Within r²SCAN+rVV10, the initially bare rutile TiO2(110) surface at HBr coverage of 3.5 nm⁻² (1.15 nm² cell) (remark: from a provisional projection; sensitive to the slab's thickness) is found to have an arithmetic mean of the H-O ICOHP over added H atoms bonded to 1 O of -9.08 eV and a ⟨ICOBI⟩(H–O), added H, CN_O = 1 of 0.73.
Within r²SCAN+rVV10, HF adsorbed at 1.1 nm⁻² on fluorinated bixbyite In2O3(111) bearing 3.4 bridge-bonded F per nm² (1.78 nm² cell) (remark: a rebuilt layer, which a real surface needn't reach; from a provisional projection) is found to have an arithmetic mean of the H-O ICOHP over added H atoms bonded to 1 O of -9.21 eV and a ⟨ICOBI⟩(H–O), added H, CN_O = 1 of 0.75.